Simulation summary

Compound	Space group	Case	Method	Remark	Result
3C-SiC	-	Sn_C, charge +3, 3 unpaired electrons, no free-carrier scattering, 1e20 defects/cm³	HSE06 (partly with r2SCAN force constants) + T-matrix and Boltzmann transport	the same calculation in r2SCAN missed its lab check on dopants that give free carriers; the defect's scattering is probably a little low; leaves out scattering by the defect's spin or reorientation; from a small supercell, whose images affect the defect strongly	mean phonon-defect scattering rate from the force-constant change alone (2 THz) 0.33 ns⁻¹; mean phonon-defect scattering rate from the force-constant change alone (3 THz) 1.7 ns⁻¹; mean phonon-defect scattering rate from the force-constant change alone (4 THz) 6.7 ns⁻¹; mean phonon-defect scattering rate from the force-constant change alone (6 THz) 260 ns⁻¹; mean phonon-defect scattering rate from the force-constant change alone (8 THz) 180 ns⁻¹; mean phonon-defect scattering rate from the force-constant change alone (12 THz) 130 ns⁻¹
ZnInGaO4	R3m	Co on Zn's site, ordered model, neutral, 3 unpaired electrons, 1e20 defects/cm³	r2SCAN + T-matrix and Boltzmann transport	this method missed its lab check; leaves out scattering by the defect's spin or reorientation; the real, disordered material conducts heat much less well	mean phonon-defect scattering rate from the force-constant change alone (0.5 THz) 0.00035 ns⁻¹; mean phonon-defect scattering rate from the force-constant change alone (1 THz) 0.0062 ns⁻¹; mean phonon-defect scattering rate from the force-constant change alone (1.5 THz) 0.037 ns⁻¹; mean phonon-defect scattering rate from the force-constant change alone (2 THz) 0.13 ns⁻¹; mean phonon-defect scattering rate from the force-constant change alone (3 THz) 5.2 ns⁻¹; mean phonon-defect scattering rate from the force-constant change alone (4 THz) 2.6 ns⁻¹
bixbyite In2O3	#206	Na_In, C2-symmetric In site, charge -2, no free-carrier scattering, 1e20 defects/cm³	r2SCAN + T-matrix and Boltzmann transport	this method missed its lab check on dopants that give free carriers; the defect's scattering is probably a little low; the change in the bonds probably reaches beyond the atoms calculated	mean phonon-defect scattering rate from the force-constant change alone (0.5 THz) 0.017 ns⁻¹; mean phonon-defect scattering rate from the force-constant change alone (1 THz) 0.29 ns⁻¹; mean phonon-defect scattering rate from the force-constant change alone (1.5 THz) 1.8 ns⁻¹; mean phonon-defect scattering rate from the force-constant change alone (2 THz) 11 ns⁻¹; mean phonon-defect scattering rate from the force-constant change alone (3 THz) 65 ns⁻¹; mean phonon-defect scattering rate from the force-constant change alone (4 THz) 78 ns⁻¹
α-Ga2O3	R-3c	interstitial Cu, charge +1, no free-carrier scattering, 1e20 defects/cm³	r2SCAN + T-matrix and Boltzmann transport	this method missed its lab check on dopants that give free carriers; the defect's scattering is probably a little low; rough, as an atom is too loosely held to be harmonic	mean phonon-defect scattering rate from the force-constant change alone (1.5 THz) 3.9 ns⁻¹; mean phonon-defect scattering rate from the force-constant change alone (2 THz) 69 ns⁻¹; mean phonon-defect scattering rate from the force-constant change alone (3 THz) 86 ns⁻¹; mean phonon-defect scattering rate from the force-constant change alone (4 THz) 100 ns⁻¹; mean phonon-defect scattering rate from the force-constant change alone (6 THz) 110 ns⁻¹; mean phonon-defect scattering rate from the force-constant change alone (8 THz) 160 ns⁻¹
zinc-blende ZnTe	-	Sb_Te, charge -1, no free-carrier scattering, 1e20 defects/cm³	HSE06 (partly with r2SCAN force constants) + T-matrix and Boltzmann transport	the same calculation in r2SCAN missed its lab check on dopants that give free carriers; the defect's scattering is probably a little low; the change in the bonds probably reaches beyond the atoms calculated	mean phonon-defect scattering rate from the force-constant change alone (0.5 THz) 0.0047 ns⁻¹; mean phonon-defect scattering rate from the force-constant change alone (1 THz) 0.28 ns⁻¹; mean phonon-defect scattering rate from the force-constant change alone (1.5 THz) 9.6 ns⁻¹; mean phonon-defect scattering rate from the force-constant change alone (2 THz) 7.3 ns⁻¹